VSi2 contact to α-Ga2O3(0001) | r2SCAN with HSE06 band edges (remark: this method failed its lab check) | ΦBn 0.05 eV | ΦBp 4.58 eV
LaCu2 on Ge(111) | r2SCAN with HSE06 band edges (remark: this method failed its lab check) | ΦBn 0.37 eV | ΦBp 0.28 eV
In(101)/HfO2(100) (polar orthorhombic hafnia type) stack | r2SCAN+rVV10 | vertical distance across the interface 2.29 Å
VPd3 contact to AlN(10-10) | r2SCAN with HSE06 band edges (remark: this method failed its lab check) | ΦBn 2.82 eV | ΦBp 2.79 eV
orthorhombic SrHfO3(010)/cubic Ge(100) interface | r2SCAN+rVV10 (remark: this method missed its lab check) | VBO (SrHfO3 relative to Ge) -2.86 eV | CBO (SrHfO3 relative to Ge) 1.44 eV [experiment: the interface of SrHfO3 with Ge: valence band offset = 3.27 eV (Ge's edge is the higher)]
Ta(110)/CuAl2-structured Ta2Si(112) stack | r2SCAN+rVV10 | separation work 4.45 J/m^2 | effective work of adhesion min(W_sep, 2γ_metal) 4.45 J/m^2 | Young–Dupré contact angle 56 deg | vertical distance across the interface 2.05 Å
CoAl(110) on HfN(110) (rock salt structure) | r2SCAN+rVV10 | separation work 3.43 J/m^2 | effective work of adhesion min(W_sep, 2γ_metal) 3.43 J/m^2 | Young–Dupré contact angle 74 deg | vertical distance across the interface 2.20 Å
trigonal La2O2S(0001)/cubic HfO2(111) interface | r2SCAN+rVV10 with HSE06 band edges | VBO (La2O2S relative to HfO2) 0.77 eV | CBO (La2O2S relative to HfO2) -0.58 eV